Computed values

3-atom Rh cluster on CH$_{3}$-terminated Si(111), with one CH$_{3}$ per top-layer Si atom, unreacted with the surface by r2SCAN+rVV10 (remark: this method missed its lab check; may include a change of the surface itself; an atom lies within the surface; the lowest form lies wholly beneath the top layer; the two forms lie at unlike depths, so it's no preference of shape; the flat form may be barely stable, or a saddle; the flat form isn't level) => flat-lying to heaped or upright conversion energy 8.57 eV
tungsten cluster (n = 5) on a bare IrO$_{2}$(110) substrate, unreacted with the surface by r2SCAN+rVV10 (remark: this method missed its lab check; rests on an intact structure that is metastable against reacting with the surface; the thin slab distorts) => flat-lying to heaped or upright conversion energy -0.67 eV
4-atom Re cluster on bare CoSi$_{2}$(111), ending in a Si-Co-Si trilayer, unreacted with the surface by RPBE (remark: the same calculation in r2SCAN+rVV10 missed its lab check; a much lower form counts as reacted only by a slightly stretched bond; rests on an intact structure that is metastable against reacting with the surface; the flat form isn't level) => flat-lying to heaped or upright conversion energy -0.41 eV
Bi3 supported on 4H-SiC(0001) with one H bonded to every surface Si atom, unreacted with the surface by DFT-PBEsol (remark: the same calculation in r2SCAN+rVV10 missed its lab check) => flat-lying to heaped or upright conversion energy 0.05 eV
6-atom Mg cluster on the Ru(0001) surface, unreacted with the surface by RPBE (remark: the same calculation in r2SCAN+rVV10 missed its lab check) => flat-lying to heaped or upright conversion energy 0.89 eV
niobium cluster (n = 5) on a bare ZrN(100) substrate, unreacted with the surface by RPBE (remark: the same calculation in r2SCAN+rVV10 missed its lab check) => flat-lying to heaped or upright conversion energy -0.04 eV
clean m-ZrO$_{2}$($\bar{1}$11) surface with an adsorbed Ir_4 cluster, unreacted with the surface by r2SCAN+rVV10 (remark: this method missed its lab check) => flat-lying to heaped or upright conversion energy -0.27 eV
tin cluster (n = 4) on a bare NiAl(110) substrate, unreacted with the surface by RPBE (remark: the same calculation in r2SCAN+rVV10 missed its lab check) => flat-lying to heaped or upright conversion energy 1.01 eV
a 2-atom Pt cluster on W(110), with half a layer of O in threefold hollows (2×1), unreacted with the surface by DFT-PBEsol (remark: the same calculation in r2SCAN+rVV10 missed its lab check; rests on an intact structure that is metastable against reacting with the surface) => flat-lying to heaped or upright conversion energy 3.13 eV
a 6-atom Sn cluster on bare Ge(100), with buckled dimers (p(2×2)), unreacted with the surface by DFT-PBEsol (remark: the same calculation in r2SCAN+rVV10 missed its lab check; may include a change of the surface itself; a larger cell may hold a lower, longer shape; rests on an intact structure that is metastable against reacting with the surface; the flat form isn't level) => flat-lying to heaped or upright conversion energy 0.56 eV
3-atom Cu cluster on TiN(111) terminated by a complete NH layer at the positions of the next N layer, unreacted with the surface by RPBE (remark: the same calculation in r2SCAN+rVV10 missed its lab check; another search's cluster is lower in this method; an idealized termination) => flat-lying to heaped or upright conversion energy -1.53 eV
a 6-atom Fe cluster on Rh(111), unreacted with the surface by DFT-PBEsol (remark: the same calculation in r2SCAN+rVV10 missed its lab check) => flat-lying to heaped or upright conversion energy 0.57 eV
cluster of 3 magnesium atoms on a bare (10$\bar{1}$0)-oriented wurtzite ZnO substrate, unreacted with the surface by r2SCAN+rVV10 (remark: this method missed its lab check; a larger cell may hold a lower, longer shape; rests on an intact structure that is metastable against reacting with the surface) => flat-lying to heaped or upright conversion energy 0.47 eV
4-atom Bi nanocluster on a bare rutile TiO$_{2}$(110) support, unreacted with the surface by rev-vdW-DF2 (remark: the same calculation in r2SCAN+rVV10 missed its lab check; depends on the slab's thickness) => flat-lying to heaped or upright conversion energy -0.77 eV
indium cluster (n = 6) on a bare GaAs(110) substrate, unreacted with the surface by HSE06+D3(BJ)//r2SCAN+rVV10 (remark: the same calculation in r2SCAN+rVV10 missed its lab check; the flat form isn't level) => flat-lying to heaped or upright conversion energy 0.61 eV
a 4-atom Zn cluster on monolayer 1T-SnS2, unreacted with the surface by rev-vdW-DF2 (remark: the same calculation in r2SCAN+rVV10 missed its lab check; the flat form isn't level) => flat-lying to heaped or upright conversion energy 0.15 eV
a 6-atom Re cluster on a free monolayer of MoS2, with one top S in 16 missing, unreacted with the surface by rev-vdW-DF2 (remark: the same calculation in r2SCAN+rVV10 missed its lab check; the flat form isn't level) => flat-lying to heaped or upright conversion energy -1.68 eV
cluster of 5 Nb atoms on a MoTe$_{2}$ monolayer, unreacted with the surface by r2SCAN+rVV10 (remark: this method missed its lab check; the flat form isn't level) => flat-lying to heaped or upright conversion energy -1.57 eV
a 2-atom Nb cluster on bare α-Al2O3(0001), unreacted with the surface by rev-vdW-DF2 (remark: the same calculation in r2SCAN+rVV10 missed its lab check) => flat-lying to heaped or upright conversion energy 0.44 eV
6-atom Mn cluster on the Ta(110) surface, unreacted with the surface by DFT-PBEsol (remark: the same calculation in r2SCAN+rVV10 missed its lab check; its magnetic state differs between methods) => flat-lying to heaped or upright conversion energy 1.13 eV
Bi3 adsorbed on single-layer 1T-PtSe$_{2}$, unreacted with the surface by r2SCAN+rVV10 (remark: this method missed its lab check) => flat-lying to heaped or upright conversion energy 0.86 eV
clean m-HfO$_{2}$($\bar{1}$11) surface with an adsorbed Re_4 cluster, unreacted with the surface by r2SCAN+rVV10 (remark: this method missed its lab check; rests on an intact structure that is metastable against reacting with the surface) => flat-lying to heaped or upright conversion energy 0.63 eV
Re_2 cluster on the clean distorted cubic TaN(100) surface, unreacted with the surface by RPBE (remark: the same calculation in r2SCAN+rVV10 missed its lab check; rests on an intact structure that is metastable against reacting with the surface; a soft, vacancy-free slab, unlike the real crystal) => flat-lying to heaped or upright conversion energy 2.23 eV
6-atom Sn cluster on bare β-Si$_{3}$N$_{4}$(0001), unreacted with the surface by DFT-PBEsol (remark: the same calculation in r2SCAN+rVV10 missed its lab check; the surface is metastable, as it has a lower form) => flat-lying to heaped or upright conversion energy 1.65 eV
adsorbed Mn_6 cluster on the clean (001) surface of C54-type TiSi$_{2}$, unreacted with the surface by DFT-PBEsol (remark: the same calculation in r2SCAN+rVV10 missed its lab check; rests on an intact structure that is metastable against reacting with the surface; the thin slab distorts; the surface is metastable, as it has a lower form) => flat-lying to heaped or upright conversion energy -0.04 eV
4-atom antimony cluster adsorbed on the α-cristobalite SiO$_{2}$(101) surface bearing 2.4 trimethylsiloxy and 2.4 OH groups per nm², unreacted with the surface by r2SCAN+rVV10 (remark: this method missed its lab check; may include a change of the surface itself; the flat form isn't level) => flat-lying to heaped or upright conversion energy -1.76 eV
Nb5 adsorbed on single-layer 1T-HfS$_{2}$, unreacted with the surface by rev-vdW-DF2 (remark: the same calculation in r2SCAN+rVV10 missed its lab check) => flat-lying to heaped or upright conversion energy -0.72 eV
Zn_2 on tetragonal W$_{2}$N (β-Mo$_{2}$N type), clean (001) surface, unreacted with the surface by RPBE (remark: the same calculation in r2SCAN+rVV10 missed its lab check; the surface is metastable, as it has a lower form) => flat-lying to heaped or upright conversion energy 0.44 eV